According to r²SCAN+D4, P₃SiW (P3̄m1, trigonal) has a formation energy of -0.33 eV/atom.
According to r²SCAN+rVV10, BaCoHf₄K₃O₁₂ (P3m1, trigonal) has a formation energy of -3.04 eV/atom.
At the r2SCAN meta-GGA level, Ge₃NdNi (Cmmm, orthorhombic) shows a formation energy of -0.63 eV/atom.
At the HSE06 hybrid DFT level, BiHLa₄O₃Te (Pmm2, orthorhombic) shows a formation energy of -2.52 eV/atom.
At the r²SCAN+U level, V2P2O7 (C2/c) shows a formation energy of -2.46 eV/atom.
According to optB86b-vdW, Bi2InTe4 (R-3m) has a formation energy of -0.23 eV/atom.
At the r2SCAN meta-GGA level, NaBaNb2O5N (Cm) shows a formation energy of -2.60 eV/atom.
At the r2SCAN meta-GGA level, LaZr6Ni7In3Bi4 (R3) shows a formation energy of -0.55 eV/atom.